Computed values

Q: What does r²SCAN ΔSCF give for Si on C's site next to vanadium (V, which isn't a vacancy) on Si's site in 4H-SiC (P63mc) (4H polytype, charge +3, on the C site with 4 Si at 1.88 to 1.90 Å, atom: V with 5 C at 2.08 to 2.69 Å and 6 Si at 2.20 to 2.59 Å, part of the defect) (remark: such values missed their lab check, which had only other elements; less sure, as charge may have moved towards the hole)?
A: The V 2p CLS vs. substitutional vanadium (V) on the Si site in charge state +1 is -0.71 eV and the final-state (screening) contribution to the V 2p core-level shift relative to substitutional vanadium (V, not a vacancy) on the Si site at charge +1 is -0.10 eV.